{"formula": "monoclinic Sr2Au2Zn3Si3", "sg": "C2", "xc": "DFT (LDA)", "remark": "doubtful: the cell and its end members may not have kept one structure", "SrAuZn3–SrAuSi3 mixing energy (I4mm endmembers as reference) [meV/atom]": 6.776}